Measurements on GaAs (zincblende, F-43m) find a bulk modulus of 77 GPa. With r2SCAN meta-GGA, we obtain for wurtzite GaAs [P63mc, hexagonal] a compression modulus of 72 GPa.
With GGA-PBEsol, we obtain for CdZnSe2 [R3m, rhombohedral] (superlattice with 1/1 periodicity) a compression modulus of 57 GPa.
Calculations on Bi2CuPtBa2 [P-6m2, hexagonal] with PET-MAD-S 1.6 (machine-learned potential) yield a compression modulus of 49 GPa.
With GGA-PBEsol, we obtain for CdPb2S3 [Immm, orthorhombic] a compression modulus of 65 GPa.
Calculations on GaMgTi [P63/mmc, hexagonal] with r2SCAN meta-GGA yield a compression modulus of 92 GPa.
Calculations on GaPdNiBa [P21/m, monoclinic] (superlattice with 2/2 periodicity) with SevenNet-0 (machine-learned potential) yield a compression modulus of 53 GPa.
In the lab, TiCr2 (C14, P63/mmc) shows a bulk modulus of 159 GPa. With r2SCAN meta-GGA, we obtain for TiCr2 [Fd-3m] a compression modulus of 213 GPa.
With r2SCAN meta-GGA, we obtain for SrBaO2 [P-6m2, hexagonal] (superlattice with 1/1 periodicity) a compression modulus of 82 GPa.
With EAM (force field), we obtain for Cu2Ag [Cmcm, orthorhombic] (remark: doubtful: it relaxed to a cell whose proportions differ from the given one's by over 8%) a compression modulus of 119 GPa.
With MACE-MPA-0 (machine-learned potential), we obtain for AuCuNi6 [P2/m, monoclinic] (superlattice with 1/1 periodicity) a compression modulus of 175 GPa.
With EAM (force field), we obtain for MoNi3Pd4 [P-4m2] a compression modulus of 156 GPa.
Calculations on ZnMg3Se4 [P-43m, cubic] with PBEsol+D3 yield a compression modulus of 56 GPa.